Simulation summary

Compound & Space group & System & Functional & Theoretical smallest direct gap [eV] \\
\hline
KNaBa$_{2}$Br$_{6}$ & R3 & (0001) biaxial strain, ε = -0.75% & HISS & 6.248 \\